Calculated properties

monoclinic N₈Si₅Sn in Pm, #6 was studied in DD-RSH-CAM, where its calculated Eg^dir equals 5.687 eV and its median of the optical transition energies equals 12.07 eV.